Computed values

clean W(110) surface, surface W atom (bonded to 10 W, and to Si of the adsorbate; level with the adsorbate-free surface's top heavy atom) beside reacted SiH2 (split into Si (on W) and 2 × H (on W)), coverage 0.88 per nm² / r2SCAN on r2SCAN+rVV10 geometries (remark: other products may be lower) / atoms-in-molecules (AIM) charge on W in the ground state: -0.09 e / final-state Bader charge of W, including the core-hole charge: -0.75 e
an extra W atom in porous organosilicate glass (SiCOH) with two methyl groups to three Si, charge 0, mean over cells / r²SCAN (remark: the glass is a bond-switching model) / Q_Bader(W) at the initial minimum of the migration path: 1.76 e / total spin moment at the initial state (IS) of the hop: 0.7 Bohr magnetons / nearest-neighbour distance of W in the initial state of migration: 1.69 angstrom / deformation energy of the glass, initial site of the hop: 11.88 eV
AlN(0001) with 3/4 ML of F (1 ML = one per top-layer Al atom), W atom (bonded to 6 F, and to F of the surface) of intact adsorbed WF6, coverage 1.00 per nm² / r2SCAN on r2SCAN+rVV10 geometries (remark: the slab has an unscreened polarization field; a bond of the surface opens) / atoms-in-molecules (AIM) charge on W in the ground state: 3.40 e
Ni3Si in Pm-3m, #221, interstitial W diffusion / r²SCAN / net Bader charge of the W atom in the transition state: 0.39 e / μ(W) at the transition state: 0 Bohr magnetons / saddle-point relaxation volume: 30.0 Å^3 / shortest W-Ni interatomic distance at the saddle point: 2.17 angstrom / shortest W-Si interatomic distance at the saddle point: 2.37 angstrom
bare Si(100), with buckled dimers (p(2×2)), W atom (in Cl3W; bonded to 3 Cl, and to 4 Si of the surface) of reacted WCl5 (split into Cl3W (on Si) and 2 × Cl (on Si)), coverage 0.85 per nm² / r2SCAN on r2SCAN+rVV10 geometries (remark: other products may be lower) / atoms-in-molecules (AIM) charge on W in the ground state: 1.19 e / ground-state spin moment localized on W: 1.60 Bohr magnetons
Ir in Fm-3m, #225, (111) cleavage with W replacing Ir atoms at the fracture plane, 3.91 W per nm² or 1 per 4 primitive cells of the plane, neutral cell, cut between atomic planes 2.22 Å apart, with W in the crystal before cleaving / r²SCAN / Bader charge on W: 1.33 e / shortest W-Ir interatomic distance: 2.707 angstrom / dilation normal to the plane of the sheet: 0.05 angstrom